DFT results

RPBE run on Cl substituting for Al at the Σ5 (310)[001] symmetric tilt grain boundary in CsCl-type RuAl, 1.18 solute atoms per nm² (remark: not checked against measurements) finished: segregation energy from the same sort of site in bulk RuAl (negative if bound) (most stable site) = -1.86 eV